Calculations on niobium(II) oxide (NbO) in P4/m with r²SCAN (remark: the magnetic order is undecided) yield a largest atomic moment of 0.10 μB, a magnetisation of 0.05 T and a size of the spin polarisation at Fermi level of 7 %.